r²SCAN run on intermetallic TiTaCoAl3(010) (Amm2, #38), 5.5 Å film finished: mean nearest-neighbour (NN) spacing = 2.598 Å, z_max − z_min of the slab's atomic positions = 3.987 Å, separation of the closest pair of atoms = 2.441 Å